Computed values

a Si vacancy with added 3 H near the interface of SiO2 on the polar faces of 4H-SiC (0.7 Å into the 4H-SiC from interface 1, the Si face, (0001), of 4H-SiC against SiO2) was studied in DFT (r2SCAN) (remark: one site in one model; the defect moves or rebonds away from this site; includes a wider rearrangement of the stack; not checked against measurements), where its passivation reaction energy Er w.r.t. H2 molecules, with the Fermi energy at the centre of the 4H-SiC band gap (negative values exothermic) equals -4.20 eV.